First-principles data

HSE06 on r2SCAN geometries run on amorphous oxide with a metal composition of In:Ga:Zn = 1:3:6, O atom (bonded to 1 Ga and 2 Zn; 2.13 Å from the defect) at an O vacancy (charge +2; the missing O was bonded to 2 Ga and 2 Zn; nearest metals Zn at 2.1 Å, Ga at 2.5 Å, Zn at 2.5 Å, Ga at 3.3 Å and Ga at 3.3 Å) (remark: such values missed their lab check; a learned potential made the glass; includes a lasting rearrangement of the glass) finished: ¹⁷O C_Q = -4.08 MHz
r2SCAN run on amorphous Ga2O3, O atom (bonded to 3 Ga at 1.83 to 1.98 Å) (the higher in coupling of 2 such), defect-free, quenched sample 8 (remark: such values missed their lab check; a learned potential made the glass) finished: ¹⁷O C_Q = 5.45 MHz, η (EFG) = 0.68
LAK on r2SCAN geometries run on non-crystalline In-Zn oxide of metal composition In:Zn = 1:2, O atom (bonded to 1 In and 3 Zn; 3.23 Å from the defect) at interstitial H (charge +1; as a hydroxyl; nearest metals Zn at 2.3 Å, Zn at 2.5 Å, In at 2.7 Å, In at 2.7 Å and In at 2.7 Å) (remark: such values missed their lab check; a learned potential made the glass) finished: ¹⁷O C_Q = 1.47 MHz
LAK on r2SCAN geometries run on amorphous Ga-Zn oxide (Ga:Zn = 5:1), O atom (bonded to 2 Ga and 1 Zn; 2.42 Å from the defect) (the lower in coupling of 2 such) at interstitial H (charge -1; as a hydroxyl; nearest metals Ga at 2.5 Å, Zn at 2.6 Å, Ga at 2.7 Å, Zn at 2.8 Å and Ga at 3.0 Å) (remark: such values missed their lab check; a learned potential made the glass; metals trap two of the electrons) finished: ¹⁷O C_Q = 4.32 MHz
HSE06 on r2SCAN geometries run on amorphous oxide with a metal composition of In:Ga:Zn = 1:2:1, O atom (bonded to 1 In and 2 Ga; 3.52 Å from the defect) at interstitial H (charge +1; as a hydroxyl; nearest metals Ga at 2.4 Å, Ga at 2.4 Å, Zn at 2.6 Å, Zn at 2.7 Å and In at 2.8 Å) (remark: such values missed their lab check; a learned potential made the glass) finished: ¹⁷O C_Q = 5.63 MHz
r2SCAN run on non-crystalline Ga-Zn oxide of metal composition Ga:Zn = 1:1, O atom (bonded to 2 Ga and 1 Zn; 2.98 Å from the defect) at an O vacancy holding two H (charge +2; as one H on metal and a hydroxyl; the missing O was bonded to 1 Ga and 2 Zn; nearest metals Ga at 1.7 Å, Zn at 2.1 Å, Zn at 2.1 Å, Zn at 2.9 Å and Zn at 3.8 Å) (remark: such values missed their lab check; a learned potential made the glass) finished: ¹⁷O C_Q = 4.76 MHz, η (EFG) = 0.64
LAK on r2SCAN geometries run on amorphous oxide with a metal composition of In:Ga:Zn = 5:1:3, O atom (bonded to 2 In, 1 Ga and 1 Zn; 3.68 Å from the defect) at interstitial H (charge +1; as a hydroxyl; nearest metals Zn at 2.4 Å, Ga at 2.4 Å, In at 2.4 Å, In at 2.5 Å and Zn at 2.6 Å) (remark: such values missed their lab check; a learned potential made the glass) finished: ¹⁷O C_Q = 2.14 MHz
LAK on r2SCAN geometries run on amorphous oxide with a metal composition of In:Ga:Zn = 2:1:3, O atom (bonded to 2 In, 1 Ga and 1 Zn; 3.28 Å from the defect) at an O vacancy (charge +2; the missing O was bonded to 1 In, 1 Ga and 2 Zn; nearest metals Zn at 2.2 Å, Ga at 2.3 Å, Zn at 2.4 Å, In at 2.6 Å and Zn at 3.4 Å) (remark: such values missed their lab check; a learned potential made the glass) finished: ¹⁷O C_Q = 2.23 MHz
r2SCAN run on amorphous In-Ga-Zn oxide (In:Ga:Zn = 2:1:2), O atom (bonded to 2 In and 2 Zn; to 2 In and 1 Zn without the defect; 3.00 Å from the defect) at an O vacancy holding two H (charge +2; as one H on metal and a hydroxyl; the missing O was bonded to 1 In, 1 Ga and 1 Zn; nearest metals Ga at 1.7 Å, In at 2.3 Å, Zn at 2.4 Å, In at 3.3 Å and Zn at 3.4 Å) (remark: such values missed their lab check; a learned potential made the glass; the sign means little, as η is near 1) finished: ¹⁷O C_Q = -2.01 MHz, η (EFG) = 0.90
LAK on r2SCAN geometries run on non-crystalline Ga-Zn oxide of metal composition Ga:Zn = 2:1, O atom (bonded to 2 Ga and 1 Zn; 3.71 Å from the defect) at interstitial H (charge +1; as a hydroxyl; nearest metals Ga at 2.4 Å, Zn at 2.5 Å, Zn at 2.6 Å, Ga at 2.8 Å and Ga at 3.1 Å) (remark: such values missed their lab check; a learned potential made the glass) finished: ¹⁷O C_Q = 5.05 MHz
r2SCAN run on non-crystalline In-Ga oxide of metal composition In:Ga = 2:1, O atom (bonded to 2 In and 1 Ga; 3.88 Å from the defect) at an O vacancy holding two H (charge +2; as one H on metal and a hydroxyl; the missing O was bonded to 1 In and 2 Ga; nearest metals Ga at 1.8 Å, Ga at 2.0 Å, In at 2.6 Å, In at 3.3 Å and In at 3.3 Å) (remark: such values missed their lab check; a learned potential made the glass; includes a lasting rearrangement of the glass) finished: ¹⁷O C_Q = 5.95 MHz, η (EFG) = 0.06
r2SCAN run on amorphous oxide with a metal composition of In:Ga:Zn = 1:1:2, O atom (bonded to 1 In, 1 Ga and 1 Zn; 3.34 Å from the defect) at an O vacancy (charge 0; the missing O was bonded to 1 In, 1 Ga and 2 Zn; nearest metals Zn at 1.8 Å, In at 1.9 Å, Zn at 1.9 Å, Ga at 2.5 Å and Zn at 3.4 Å) (remark: such values missed their lab check; a learned potential made the glass) finished: ¹⁷O C_Q = 5.57 MHz, η (EFG) = 0.32
r2SCAN run on amorphous oxide with a metal composition of In:Ga:Zn = 1:4:1, O atom (bonded to 2 Ga and 1 Zn; 2.78 Å from the defect) at an O vacancy (charge +2; the missing O was bonded to 3 Ga; nearest metals Ga at 2.4 Å, Ga at 2.7 Å, Ga at 2.9 Å, Ga at 3.3 Å and Ga at 3.5 Å) (remark: such values missed their lab check; a learned potential made the glass; the sign means little, as η is near 1) finished: ¹⁷O C_Q = 4.13 MHz, η (EFG) = 0.92
LAK on r2SCAN geometries run on amorphous oxide with a metal composition of In:Ga:Zn = 3:2:1, O atom (bonded to 3 In and 1 Zn; 3.76 Å from the defect) at an O vacancy with one H 2.9 Å away (charge -1; as H on metal; the missing O was bonded to 1 In, 1 Ga and 2 Zn; the metals nearest to the vacant site are Ga at 1.7 Å, In at 1.9 Å, Zn at 2.2 Å, Zn at 2.3 Å and In at 3.6 Å) (remark: such values missed their lab check; a learned potential made the glass; it may ionize in a larger cell; metals trap two of the electrons, and in HSE06 such forms are almost never as stable as charge +1) finished: ¹⁷O C_Q = 2.50 MHz
HSE06 on r2SCAN geometries run on amorphous oxide with a metal composition of In:Ga:Zn = 2:3:1, O atom (bonded to 2 In, 1 Ga and 1 Zn; 3.21 Å from the defect) at interstitial H (charge -1; as H on metal; nearest metals In at 1.7 Å, In at 3.0 Å, Ga at 3.1 Å, Ga at 3.3 Å and Ga at 3.6 Å) (remark: such values missed their lab check; a learned potential made the glass; usually not the lowest form at this charge) finished: ¹⁷O C_Q = -2.64 MHz
HSE06 on r2SCAN geometries run on non-crystalline In-Ga oxide of metal composition In:Ga = 1:2, O atom (bonded to 1 In and 2 Ga at 1.84 to 2.17 Å), defect-free, melt-quenched sample 6 (remark: such values missed their lab check; a learned potential made the glass) finished: ¹⁷O C_Q = -5.56 MHz
HSE06 on r2SCAN geometries run on non-crystalline In-Zn oxide of metal composition In:Zn = 2:1, O atom (bonded to 3 In; 2.44 Å from the defect) at an O vacancy holding one H (charge -1; as H on metal; the missing O was bonded to 2 In and 2 Zn; nearest metals Zn at 1.8 Å, In at 1.8 Å, Zn at 2.3 Å, In at 2.3 Å and Zn at 3.3 Å) (remark: such values missed their lab check; a learned potential made the glass; the structure isn't a minimum in HSE06; it may ionize in a larger cell; metals trap two of the electrons, and in HSE06 such forms are almost never as stable as charge +1) finished: ¹⁷O C_Q = 4.36 MHz
r2SCAN run on non-crystalline Ga-Zn oxide of metal composition Ga:Zn = 1:2, O atom (bonded to 2 Ga and 1 Zn; 2.87 Å from the defect) at an O vacancy holding two H (charge 0; as two H on metals; the missing O was bonded to 1 Ga and 3 Zn; nearest metals Zn at 2.0 Å, Ga at 2.2 Å, Zn at 2.3 Å, Zn at 2.3 Å and Ga at 3.3 Å) (remark: such values missed their lab check; a learned potential made the glass) finished: ¹⁷O C_Q = 5.19 MHz, η (EFG) = 0.35
r2SCAN run on non-crystalline Ga-Zn oxide of metal composition Ga:Zn = 1:5, O atom (bonded to 1 Ga and 3 Zn; 2.66 Å from the defect) at an O vacancy (charge +2; the missing O was bonded to 1 Ga and 3 Zn; nearest metals Ga at 2.0 Å, Zn at 2.1 Å, Zn at 2.6 Å, Zn at 2.7 Å and Ga at 3.2 Å) (remark: such values missed their lab check; a learned potential made the glass) finished: ¹⁷O C_Q = 3.06 MHz, η (EFG) = 0.60
r2SCAN run on non-crystalline In-Ga oxide of metal composition In:Ga = 1:5, O atom (bonded to 3 Ga; 2.92 Å from the defect) at an O vacancy holding one H (charge +1; as H on metal; the missing O was bonded to 3 Ga; nearest metals Ga at 1.7 Å, Ga at 2.1 Å, Ga at 2.2 Å, Ga at 3.4 Å and Ga at 3.6 Å) (remark: such values missed their lab check; a learned potential made the glass; the structure isn't a minimum in HSE06) finished: ¹⁷O C_Q = 6.22 MHz, η (EFG) = 0.64
LAK on r2SCAN geometries run on non-crystalline In-Zn oxide of metal composition In:Zn = 1:1, O atom (bonded to 2 In and 2 Zn; 2.82 Å from the defect) at an O vacancy holding one H (charge +1; as H on metal; the missing O was bonded to 3 In and 1 Zn; nearest metals Zn at 1.8 Å, In at 2.2 Å, In at 2.3 Å, In at 2.8 Å and In at 2.9 Å) (remark: such values missed their lab check; a learned potential made the glass) finished: ¹⁷O C_Q = -1.44 MHz
r2SCAN run on non-crystalline In-Ga oxide of metal composition In:Ga = 3:1, O atom (bonded to 2 In and 2 Ga at 1.96 to 2.26 Å), defect-free, melt-quenched sample 5 (remark: such values missed their lab check; a learned potential made the glass; the sign means little, as η is near 1) finished: ¹⁷O C_Q = -2.71 MHz, η (EFG) = 0.93
LAK on r2SCAN geometries run on a-InGaZnO4 (cooling rate 3 K/ps), O atom (bonded to 1 In, 1 Ga and 1 Zn; 2.86 Å from the defect) at an O vacancy with one H 2.9 Å away (charge -1; as H on metal; the missing O was bonded to 3 In; the metals nearest to the vacant site are In at 1.9 Å, In at 1.9 Å, In at 2.0 Å, Zn at 2.9 Å and Ga at 3.5 Å) (remark: such values missed their lab check; a learned potential made the glass; metals trap two of the electrons, and in HSE06 such forms are almost never as stable as charge +1; includes a lasting rearrangement of the glass) finished: ¹⁷O C_Q = 4.60 MHz
HSE06 on r2SCAN geometries run on non-crystalline In-Ga oxide of metal composition In:Ga = 1:1, O atom (bonded to 2 In and 1 Ga at 1.82 to 2.09 Å), defect-free, melt-quenched sample 8 (remark: such values missed their lab check; a learned potential made the glass) finished: ¹⁷O C_Q = 5.06 MHz